Computed values

| Crystal | System | Method | Remark | Result |
|---|---|---|---|---|
| α-cristobalite SiO2(101) with 4.9 F per nm² | etch step (*O)2SiF2 + FNO(g) → (*O)SiF3 + *ONO (FNO breaking the Si-O back bond; once the site has reacted with 1 HF), 1.63 nm² cell | transition-state theory on HSE06-D3(BJ)//r2SCAN+rVV10 | r2SCAN+rVV10 missed its lab check on barriers; a lower path may exist | decadic logarithm of the barrier-crossing frequency per vacant site in s⁻¹ from the gas at 1 Torr and 25 °C -10.1; decadic logarithm of the barrier-crossing frequency per vacant site in s⁻¹ from the gas at 1 Torr and 250 °C -5.5; decadic logarithm of the barrier-crossing frequency per vacant site in s⁻¹ from the gas at 1 Torr and 600 °C -2.9; log10 k (k in s⁻¹, reaction from the adsorbed state, 25 °C) -1.3 |
| (2×1)-reconstructed Si(100) surface with each dimer atom capped by a single Cl | etch step (*Si)2(*SiCl)Si• + COF2(g) → (*Si)2(*SiCl)SiF + COF(g) (the dangling bond taking F from COF2), simulation cell of 1.18 nm² | transition-state theory on HSE06-D3(BJ)//r2SCAN+rVV10 | this method missed its lab check on barriers; semilocal DFT tends to lower or remove radicals' barriers | decadic logarithm of the barrier-crossing frequency per vacant site in s⁻¹ from the gas at 1 Torr and 25 °C -17.6; decadic logarithm of the barrier-crossing frequency per vacant site in s⁻¹ from the gas at 1 Torr and 250 °C -8.6; decadic logarithm of the barrier-crossing frequency per vacant site in s⁻¹ from the gas at 1 Torr and 600 °C -3.6 |